{"formula": "CsTl2Sb", "sg": "Cmcm", "xc": "r2SCAN+rVV10", "atomic volume [A^3/atom]": 37.0}
{"formula": "RbPO2F2", "sg": "Pnma", "xc": "DFT (r2SCAN)", "dE_g/dP [meV/GPa]": 146, "theoretical dE_g/d ln V [eV]": -2.47, "theoretical V(∂Eg^dir/∂V) [eV]": -2.50, "bulk modulus under hydrostatic loading [GPa]": 16.9}
{"formula": "C2H5N3O4S2", "sg": "P212121", "xc": "r2SCAN+rVV10", "C 2p PDOS per atom integrated over occupied states": 2.4, "normalized first moment of the occupied C 2p projected density of states about the VBM [eV]": -5.61, "H 1s PDOS per atom integrated over occupied states": 0.5, "normalized first moment of the occupied H 1s projected density of states about the VBM [eV]": -8.04, "O 2p PDOS per atom integrated over occupied states": 4.9, "normalized first moment of the occupied O 2p projected density of states about the VBM [eV]": -3.57}
{"formula": "TiTa3(PO4)6", "sg": "P1", "xc": "r2SCAN+U", "bulk modulus B [GPa]": 73}